substitutional Sb at a Si dangling-bond site back-bonded to three N atoms near the SiO2/Si3N4 interface, distance from interface 1 into the amorphous Si3N4: 6.8 Å / HSE06 hybrid DFT (remark: one site in one model; not checked against measurements) / passivation reaction energy (negative if exothermic) exchanging atoms with rhombohedral Sb and Si (Fermi level at mid-gap of amorphous Si3N4): 3.18 eV